[DFT-r2SCAN] Sm₂Mn₃Cu₉P₇ (P-6, no. 174): main component V_zz of the EFG tensor at Mn = -1.24 ×10²¹ V/m², EFG asymmetry (Mn) = 0.58, absolute value of eQV_zz/h at the manganese nucleus = 9.89 MHz, highest Mn NQR frequency = 2.81 MHz
[r²SCAN+rVV10] Ba₂GaBiP (P2₁/m, no. 11): barium 5p occupation number per atom = 6.0, centre of gravity of the occupied Ba 5p states with respect to the Fermi energy = -13.91 eV, gallium 4s occupation number per atom = 1.3, centre of gravity of the occupied Ga 4s states with respect to the Fermi energy = -6.85 eV, gallium 4p occupation number per atom = 2.4, bismuth 6s occupation number per atom = 1.7
[r²SCAN+rVV10] NpHI2 (Cm): cell volume per atom = 28.1 Å3/atom
[r²SCAN+rVV10] Ba₅As₂ (C2/c, no. 15): average Bader charge of Ba = 0.77 e, average Bader charge of As = -1.93 e